C2TaW (space group P4/mmm) was studied in PBEsol (remark: without LO-TO splitting), where its highest-frequency Γ mode without LO–TO splitting equals 633 cm-1.
RbAu (rubidium auride) (space group Pm-3m) was studied in PBEsol (remark: without LO-TO splitting), where its highest-frequency Γ mode without LO–TO splitting equals 73 cm-1.